Calculated properties

| Crystal | Symmetry | Case | Method | Energy relative to the P3m1 structure [meV/atom] |
|---|---|---|---|---|
| 6H-SiC | P63mc | started as P63mc | DFT-PBEsol | -0.22 |